| compound | space group | functional | remark | electron effective mass [electron masses] |
|---|---|---|---|---|
| B₂NP | P3m1 | WC | doubtful: the gap is so narrow that the bands may be inverted | 0.41 |
| Sb2Te2O7 | C2/m | DFT-r2SCAN | doubtful | 1.24 |
| C₃Si₂Ti | P3m1 | DFT-r2SCAN | doubtful | 0.78 |
| Ba2MgBi2 | Cmc21 | AM05 | - | 0.08 |
| Mg2Si2PSb2As | C2 | DFT (LDA) | - | 0.17 |
| ordered Cd₀.₆Hg₀.₄S₀.₂Te₀.₈ | R3m | DFT-HSE06 | - | 0.06 |
| GaHfInN₄Zn | Pm | DFT-r2SCAN | - | 0.20 |
| Ag₂SiTe₄Zn | I-4 | DFT-PBEsol | - | 0.07 |
| Ca₂InO₆Sb | C2/m | DFT-r2SCAN | - | 0.38 |
| Ba3Hf2PbO9 | P-3m1 | DFT-PBEsol | - | 0.55 |
| BrCl₂F₄IK₄ | Amm2 | LAK | - | 1.21 |
| AlN₃Sc₂ | Pmmm | HLE17 | - | 0.33 |